Computed values

| Compound | System | Functional | Remark | Formation energy from the neutral site as built (charge 0) [eV] |
|---|---|---|---|---|
| regular Si atom (as a self-trapping site) near the interface of SiO2 on Si(110) | 4.4 Å into the amorphous SiO2 from interface 1, at a site bonded to 4 O, Fermi level at the VBM of Si | HSE | one site in one model; not checked against measurements | 0.00 |